clean α-Al₂O₃(0001), surface Al atom (bonded to 3 O, and to O of the adsorbate; 0.5 Å above the adsorbate-free surface's top heavy atom) beside intact adsorbed hexafluoroacetylacetone (enol), coverage 0.73 per nm²
functional: HSE06 ΔSCF on r2SCAN+rVV10 geometries
remark: its lab check passed, but had no case like this; its calibration, in a metal, may not carry over; at best metastable, as a reacted form is lower; a bond of the surface opens
Al 2p3/2 core ionization energy (relative to the vacuum level of the surface with no adsorbate, calibrated using one experimental peak): 78.96 eV